Ca₂ZnN₂ [I4/mmm]
functional: r2SCAN
crystallographic density Dx: 3.61 g cm⁻³
decomposition energy ΔEd (compound minus competing phases): -120 meV/atom
cohesive energy of the solid: 3.91 eV per atom

RaSnO₃ [P6₃/mmc]
functional: r2SCAN+rVV10
crystallographic density Dx: 8.43 g cm⁻³
decomposition energy ΔEd (compound minus competing phases): 44 meV/atom
cohesive energy of the solid: 5.16 eV per atom

Ni₂Ge₂P [P2₁/m]
functional: r2SCAN
crystallographic density Dx: 6.73 g cm⁻³
decomposition energy ΔEd (compound minus competing phases): 75 meV/atom
cohesive energy of the solid: 4.33 eV per atom
N(EF): 0.28 per eV per atom

Co₃₅BO₃₆ [Pm]
functional: r2SCAN+U
crystallographic density Dx: 5.21 g cm⁻³
decomposition energy ΔEd (compound minus competing phases): 28 meV/atom
N(EF): 0.03 per eV per atom